{"formula": "rutile PtO2", "case": "conduction-band electrons", "xc": "HSE06 + spin-orbit coupling", "Seebeck coefficient S at T = 600 K and doping concentration 1e+18 cm⁻³ [μV K⁻¹]": -460, "Seebeck coefficient S at T = 600 K and doping concentration 1e+19 cm⁻³ [μV K⁻¹]": -268, "Seebeck coefficient S at T = 600 K and doping concentration 1e+20 cm⁻³ [μV K⁻¹]": -126, "Seebeck coefficient S at T = 600 K and doping concentration 1e+21 cm⁻³ [μV K⁻¹]": -120}
{"formula": "Ba2ScInS5", "sg": "Cmc21", "xc": "r2SCAN and r2SCAN+rVV10", "highest polar LO phonon frequency [1/cm]": 364}